Simulation summary

r2SCAN meta-GGA predicts that HfTa2Ge2 (hafnium tantalum germanide) (space group No. 127) (under uniaxial strain of -2% in the [110] direction) has a mean strain normal to the load axis of 0.566 %.